First-principles data

TiV₅W₂ (I4/mmm), tantalum on the titanium site, 1 of 4 replaced / r²SCAN / ΔE_sub: -0.09 eV
HgZnTe2 (I-42d), (110) surface, 13.4 Å film / HSE / surface energy per unit area: 0.20 J/m^2
WRuCo2 (P4/mmm), neutral Co vacancy, 32-atom cell / r²SCAN / average outward displacement of the defect's nearest neighbors: -0.016 Å / greatest distance moved by any host atom: 0.064 Å
Cs₂WOBr₂Cl₃ (Fmm2) / r²SCAN / ρ_calc: 4.297 g cm⁻³ / average nearest-neighbor distance: 2.575 Å / cell length a: 10.03 Å / cell parameter along the b axis: 10.50 Å / c lattice constant: 10.74 Å / mean Br NN distance: 2.552 Å
Ba₃WO₅Cl₂ (P2₁/m), neutral vacancy on the tungsten sublattice, 44 atoms per supercell, pure elements as reference / r2SCAN+D3(BJ)-ATM (remark: doubtful: it includes the strain energy of another functional's geometry) / formation energy E_f: 14.07 eV
Ca₂ZrSnP₃N (Pm) / r²SCAN / cell volume per atom: 20.4 Å^3/atom
Hf₂CBi(112̄0) (P6₃/mmc), slab thickness = 6.8 Å / r²SCAN / average nearest-neighbor distance: 2.398 Å / film thickness measured between the outermost atomic centers: 5.850 Å / smallest interatomic separation: 2.174 Å
beta-As₂Te₃, 2D sheet, number of layers: 3 / LDA (remark: doubtful: the gap is so narrow that the bands may be inverted) / direction-averaged hole mass mh (harmonic mean): 1.803 m_0
chalcopyrite CdSnAs₂ (I4̄2d), copper on the cadmium site, 1 of 8 replaced / SCAN+rVV10 / ΔE_sub: 0.79 eV
TaNi6Ga (P4/mmm) / r2SCAN+SOC (remark: doubtful: the average over energy may be far from the value at the Fermi level itself, and can even change the other way) / D(E) averaged from about 0.4 eV below to about 0.4 eV above EF: 0.435 states/eV per atom
Zr₂Pt₃Se₁₀ (P3̄m1), neutral selenium-on-platinum antisite defect (site 2 of 2), 45 atoms/cell / HSE06+D3(BJ) / D(E) averaged from about 0.4 eV below to about 0.4 eV above EF: 0.096 states/eV per atom
FeRh₄ZnSn₂ (P4/mmm) / PBEsol+DMFT / long-time d-shell moment in the paramagnet (maximum over sites): 2.899 Bohr magnetons / largest instantaneous d-shell magnetic moment: 3.024 Bohr magnetons